Calculated properties

Crystal & Space group & System & Functional & Remark & Result \\
\hline
second transition state in the aqueous cleavage of the Si-H bond of SiH(SiH3)2-H (a cluster model of silicon) by F⁻ & - & 2 further explicit waters, etchant at 1 mol/L, associative path; at this point: Si-H breaks and H transfer & ωB97M-V/SMD//B3LYP-D4 & - & Wiberg bond order between the central Si and the leaving H 0.10; IAO charge on the central Si atom 0.69 e; leaving-hydrogen IAO charge -0.19 e \\
zinc-blende GaAs & F-43m & O on As's site, charge -1, O relaxed off the site, no free-carrier scattering & r²SCAN + T-matrix and Boltzmann transport & this method missed its lab check on dopants that give free carriers; the defect's scattering is probably a little low; rough, as a distortion around the defect is nearly unstable & number density of defects degrading the 300 K lattice thermal conductivity by 10% 2.4e+18 cm⁻³; number density of defects degrading the 300 K lattice thermal conductivity by 50% 4.1e+19 cm⁻³ \\